Simulation summary

Task: estimate the GGA-PBEsol result for α-YC₂.
Answer: density of states within about 0.2 eV of the Fermi energy 0.247 states/eV per atom and average Fermi velocity 9.546 10⁵ m/s

Task: estimate the MS0 result for Sc2HfPd (space group P4/mmm).
Answer: density of states within about 0.2 eV of the Fermi energy 1.078 states/eV per atom and average Fermi velocity 2.990 10⁵ m/s

Q: What does HSE12s give for Zr2S (space group P63/mmc) (at 7.5 GPa)?
A: The density of states within about 0.2 eV of the Fermi energy is 0.314 states/eV per atom.

Q: What does DFT-LDA give for IrMg₂Ca (space group Cmcm) (under biaxial strain of -0.5% in the (001) plane)?
A: The density of states within about 0.2 eV of the Fermi energy is 0.400 states/eV per atom.

Task: estimate the rMS-RPBEl result for Pt₃SSe₃Te₂ (space group Cm) (under biaxial strain of -1% in the (001) plane).
Answer: density of states within about 0.2 eV of the Fermi energy 0.278 states/eV per atom

Q: What does PBEsol+SOC give for ReRb₃H₆ (space group Fm-3m)?
A: The density of states within about 0.2 eV of the Fermi energy is 0.426 states/eV per atom, the maximum site-projected spin moment is 1.667 μB and the max. abs. orbital moment on a single atom is 0.490 μB.

Q: What does rMS-RPBEl give for Ti2Al2WRu3 (space group P4mm)?
A: The density of states within about 0.2 eV of the Fermi energy is 0.663 states/eV per atom.

Task: estimate the MGGAC result for Hf₂WSe₃Te₃ (space group Cm) (under 4 GPa).
Answer: density of states within about 0.2 eV of the Fermi energy 0.413 states/eV per atom

Q: What does OFR2 give for KAgCl3 (space group R-3c) (+0.8% biaxial strain in the (0001) plane)?
A: The density of states within about 0.2 eV of the Fermi energy is 0.279 states/eV per atom.

Q: What does WC give for TaMn2B4 (space group Immm)?
A: The density of states within about 0.2 eV of the Fermi energy is 0.351 states/eV per atom, the spin polarisation near the Fermi level is -14.21 % and the maximum site-projected spin moment is 1.853 μB.

Task: estimate the rev-vdW-DF2 result for hexagonal Ta₂N (space group P-31m).
Answer: density of states within about 0.2 eV of the Fermi energy 0.351 states/eV per atom

Task: estimate the DFT-LDA result for Ni2Mo2Si3Ge (space group P4mm).
Answer: density of states within about 0.2 eV of the Fermi energy 0.712 states/eV per atom

Task: estimate the r2SCAN+SOC result for Ga₂Ti₂Fe (space group P4/mbm).
Answer: density of states within about 0.2 eV of the Fermi energy 0.584 states/eV per atom, maximum site-projected spin moment 2.680 μB and max. abs. orbital moment on a single atom 0.052 μB

Q: What does r2SCAN meta-GGA give for Al₃Pt₂Co₃ (space group R-3m)?
A: The density of states within about 0.2 eV of the Fermi energy is 0.488 states/eV per atom, the spin polarisation near the Fermi level is -42.80 % and the maximum site-projected spin moment is 1.935 μB.

Task: estimate the HSE06 hybrid DFT result for PtNiPdSi₂ (space group Pmc2₁) (+2.4% equibiaxial strain in (100), other strain components zero).
Answer: density of states within about 0.2 eV of the Fermi energy 0.110 states/eV per atom, strain energy per atom 19.78 meV atom⁻¹ and half-trace of the in-plane stress tensor (compression negative) 9.224 GPa

Task: estimate the r2SCAN meta-GGA result for GaFeU (space group P-62m) (+2.4% [0001] uniaxial strain, lateral dimensions fixed) (remark: doubtful).
Answer: density of states within about 0.2 eV of the Fermi energy 1.230 states/eV per atom, spin polarisation near the Fermi level 48.93 % and maximum site-projected spin moment 2.136 μB

Q: What does r2SCAN meta-GGA give for Ba₂AsVN₄ (space group P4mm)?
A: The density of states within about 0.2 eV of the Fermi energy is 0.177 states/eV per atom.

Task: estimate the GGA-PBEsol result for Pr₂O₃ (space group P-3m1) (under biaxial strain of -3.6% in the (11-20) plane).
Answer: density of states within about 0.2 eV of the Fermi energy 2.185 states/eV per atom, spin polarisation near the Fermi level 100 %, maximum site-projected spin moment 1.853 μB, strain energy per atom 22.13 meV atom⁻¹ and half-trace of the in-plane stress tensor (compression negative) -6.986 GPa

Q: What does r2SCAN+D3(BJ)-ATM give for RhV₃Ti₂ (space group R-3m)?
A: The density of states within about 0.2 eV of the Fermi energy is 0.544 states/eV per atom.

Task: estimate the DFT-LDA result for B11 AuTi (uniaxially strained by +1.6% along [001]).
Answer: density of states within about 0.2 eV of the Fermi energy 0.494 states/eV per atom, average Fermi velocity 4.152 10⁵ m/s, strain energy per atom 1.328 meV atom⁻¹ and uniaxial stress (tension positive) 1.807 GPa

Q: What does HSE06 hybrid DFT give for ordered Sn₀.₆Ge₀.₄ (space group Cm) ([100], [010] shear strain component = +2.4%)?
A: The density of states within about 0.2 eV of the Fermi energy is 0.368 states/eV per atom.

Task: estimate the GGA-PBEsol result for ZnFe₅Mn₂ (space group I4/mmm) (remark: doubtful).
Answer: density of states within about 0.2 eV of the Fermi energy 0.948 states/eV per atom, spin polarisation near the Fermi level -5.22 %, Hill shear modulus 105.3 GPa, Young's modulus E in the Hill approximation 266.8 GPa, second-order elastic constant C11 271.4 GPa and second-order elastic constant C12 177.2 GPa

Q: What does optB88-vdW give for BiFeO3 (space group R3m)?
A: The density of states within about 0.2 eV of the Fermi energy is 0.731 states/eV per atom, the spin polarisation near the Fermi level is -58.35 % and the maximum site-projected spin moment is 3.657 μB.
Experiment gives BiFeO3 (perovskite, R3c) an ordered moment of 3.7 μB (for Fe, neutron diffraction).

Q: What does GGA-PBEsol give for IrNa₂Br₆ (space group Fm-3m)?
A: The density of states within about 0.2 eV of the Fermi energy is 0.741 states/eV per atom.